{"formula": "Ti2Pt3Zn2", "sg": "R-3m", "case": "substitutional aluminum impurity at the zinc site, 1 in 8", "xc": "DFT-r2SCAN", "N(E) within ~0.4 eV of EF [states/eV per atom]": 0.524}